Calculated properties

Ru(0001)-(2×2) with 0.25 ML of O in hcp sites, I atom (bonded to Hf, and to 3 Ru of the surface; one of 2 alike) of intact adsorbed HfI4, adsorbate coverage of 0.99 per nm² / r²SCAN ΔSCF on r²SCAN+rVV10 geometries (remark: not checked against measurements; partly dissociated, with a bond stretched by over 18%; a bond of the surface opens) / I 3d5/2 core-level shift (CLS) from I bound to Hf in gas-phase HfI4 after conversion to the vacuum scale by adding the adsorbate-free surface's work function: -1.08 eV / initial-state component of the I 3d5/2 binding energy shift with respect to I bound to Hf in gaseous HfI4, vacuum-referenced by adding the adsorbate-free surface's work function: 1.48 eV / final-state term of ΔBE(I 3d5/2) vs. I bonded to Hf in gas-phase HfI4, after adding the work function Φ of the adsorbate-free surface: -2.56 eV
Ir(111)-(2×2) with 0.25 ML of O in fcc sites, I atom (bonded to Hf) of intact adsorbed HfI4, adsorbate coverage of 0.98 per nm² / r²SCAN ΔSCF on r²SCAN+rVV10 geometries (remark: not checked against measurements; partly dissociated, with a bond stretched by over 18%; at best metastable, as a reacted form is lower; a bond of the surface opens) / I 3d5/2 core-level shift (CLS) from I bound to Hf in gas-phase HfI4 after conversion to the vacuum scale by adding the adsorbate-free surface's work function: -1.94 eV / initial-state component of the I 3d5/2 binding energy shift with respect to I bound to Hf in gaseous HfI4, vacuum-referenced by adding the adsorbate-free surface's work function: -0.24 eV / final-state term of ΔBE(I 3d5/2) vs. I bonded to Hf in gas-phase HfI4, after adding the work function Φ of the adsorbate-free surface: -1.70 eV